| Crystal | Method | Remark | Result |
|---|---|---|---|
| indium zinc oxide glass (Zn/(In+Zn) = 0.44) | r²SCAN+rVV10 | a learned potential made the glass | specific mass 6.39 g/cc |
| Si$_{0.51}$La$_{0.39}$Ti$_{0.1}$O$_{x}$ glass | a learned potential | - | specific mass 4.138 g/cc; number density of atoms 68.386 atoms/nm³; mean cationic coordination number 5.400 |